Computed values

With r2SCAN, we obtain for Ag₂CuSn (space group Pmn2₁, orthorhombic) (-1.5% biaxial strain in the (001) plane) a d_max from Ag to its first coordination shell of 3.042 angstrom and a strain along the (001) plane normal of 2.121 %.

With LDA, we obtain for AgCu₅Sn₂ (space group Pm, monoclinic) (+1.5% uniaxial strain along [100]) a d_max from Ag to its first coordination shell of 2.976 angstrom and an average Poisson strain of -0.553 %.

Calculations on AgCuAl₂ (space group Cm, monoclinic) (+0.8% uniaxial strain along [001]) with PBE yield a d_max from Ag to its first coordination shell of 3.000 angstrom and an average Poisson strain of -0.319 %.

Calculations on AgInSTe (space group I2₁2₁2₁, orthorhombic) with PBEsol yield a d_max from Ag to its first coordination shell of 2.761 angstrom.

With PBE, we obtain for Cu2Ag5In3 (space group Pm) (+1.5% biaxial strain in the (001) plane) a d_max from Ag to its first coordination shell of 3.322 angstrom and a strain along the (001) plane normal of -1.518 %.

Calculations on AgCu₂Sn (space group Pmm2, orthorhombic) (-1.5% uniaxial strain along [001]) with PBEsol yield a d_max from Ag to its first coordination shell of 2.971 angstrom and an average Poisson strain of 0.556 %.

Calculations on AgCuO₄ (space group Amm2, orthorhombic) (at 5 GPa) with PBEsol yield a d_max from Ag to its first coordination shell of 2.180 angstrom and a volume strain εV of -5.606 %.

With PBE, we obtain for AgAu2 (space group Cmcm) (+1% biaxial strain in the (001) plane) a d_max from Ag to its first coordination shell of 2.956 angstrom and a strain along the (001) plane normal of -1.535 %.

Calculations on Ag3Cu3SnSb (space group Pmm2) (+1% biaxial strain in the (001) plane) with PBEsol yield a d_max from Ag to its first coordination shell of 3.030 angstrom and a strain along the (001) plane normal of -1.299 %.

Calculations on AgCu4As3S4 (space group Pm) (-1.5% biaxial strain in the (001) plane) with PBE yield a d_max from Ag to its first coordination shell of 2.749 angstrom and a strain along the (001) plane normal of 1.480 %.

With PBEsol, we obtain for CoAgCu (space group Imm2, orthorhombic) (at 1.5 GPa) a d_max from Ag to its first coordination shell of 2.650 angstrom and a volume strain εV of -0.950 %.

With PBEsol, we obtain for NiAg₂Al₅ (space group Pmm2, orthorhombic) (-2.4% biaxial strain in the (001) plane) a d_max from Ag to its first coordination shell of 2.962 angstrom and a strain along the (001) plane normal of 4.031 %.

Calculations on Ni3Ag3GaBi (space group Pmm2) (at 5 GPa) with PBEsol yield a d_max from Ag to its first coordination shell of 2.925 angstrom and a volume strain εV of -4.961 %.

With PBE, we obtain for monoclinic AgO (-0.8% biaxial strain in the (001) plane) a d_max from Ag to its first coordination shell of 2.134 angstrom and a strain along the (001) plane normal of 0.766 %.

Calculations on Ag3CuAl8 (space group C222) (-0.8% biaxial strain in the (001) plane) with r2SCAN yield a d_max from Ag to its first coordination shell of 2.797 angstrom and a strain along the (001) plane normal of 0.704 %.

With PBE, we obtain for Ag2PdSn (space group Pm) (+0.8% uniaxial strain along [100]) a d_max from Ag to its first coordination shell of 3.160 angstrom and an average Poisson strain of -0.271 %.